Calculated properties

Compound; Space group; Case; Method; Remark; Formation enthalpy [eV atom⁻¹]; expt.
triclinic Cu₂ZnSiSe₄ (copper zinc silicon selenide); No. 1; -; PBEsol; -; -0.38; -
orthorhombic Ta₂RuNi₅; No. 65; -; SevenNet-l3i5 (machine-learned potential); -; -0.34; -
tetragonal BaMgPt₂In; No. 119; -; PET-OMat-S (machine-learned potential); -; -0.74; -
rhombohedral Ca₂HgI₄; No. 166; two-dimensional structure, 1 monolayer; r²SCAN+rVV10; -; -1.73; -
hexagonal Sc₃Zn₄Si₂; No. 189; -; PET-OMat-S (machine-learned potential); -; -0.56; -
hexagonal Ti₃Fe₃As₂P; No. 174; -; optB88-vdW; doubtful: it includes the strain energy of another functional's geometry; -0.73; -
Sr4SbAsBr2; I-4m2; -; PBEsol; -; -1.59; -
tetragonal Sc₃PdGa₂; No. 123; -; r2SCAN; -; -0.76; -
orthorhombic ScAl₄As₃Se₃; No. 25; -; PET-OMat-S (machine-learned potential); -; -0.68; -
cubic SrCaGe; No. 216; -; PET-OMat-S+D3(BJ) (machine-learned potential); -; -0.57; -
orthorhombic Ta₄Mo₅; No. 69; -; r2SCAN; -; -0.14; -
monoclinic La₆PtSe₅; No. 12; -; r²SCAN+SOC; doubtful: it includes the strain energy of another functional's geometry; -2.10; -
tetragonal YCo₄Sn₆; No. 121; -; MACE-MPA-0 (machine-learned potential); -; -0.24; -
ThOPo; P4/nmm; -; optPBE-vdW; doubtful: it includes the strain energy of another functional's geometry; -2.62; -
monoclinic Sc₅ZrSb₆; No. 12; -; r2SCAN; -; -1.08; -
monoclinic NaBaScSi₂O₇; No. 11; -; HSE06; -; -3.07; -
orthorhombic Nb₃GaN; No. 63; -; PET-OMat-S (machine-learned potential); -; -0.70; -
orthorhombic PbO₂ (plumbic oxide); No. 58; -; PBEsol; -; -0.88; PbO2 (tetragonal, P42/mnm): formation enthalpy -277.4 kJ/mol (298 K)
tetragonal TaV₃Cr₂Co₂; No. 107; -; r2SCAN; doubtful; -0.06; -
hexagonal CaYRh₄Sn₂; No. 187; -; PBEsol; -; -0.61; -
triclinic Ba₃SrIn₂Ga₂O₁₀; No. 1; -; r2SCAN; doubtful: it includes the strain energy of another functional's geometry; -2.50; -
monoclinic Co₂Ni₃Cu₂; No. 8; -; PET-OMat-S (machine-learned potential); -; 0.04; -
orthorhombic Yb₂Co₃NiSi₄; No. 21; -; AM05; doubtful: it includes the strain energy of another functional's geometry; -0.76; -
orthorhombic ScZrZn₂; No. 63; -; PET-OMAD-S (machine-learned potential); -; -0.34; -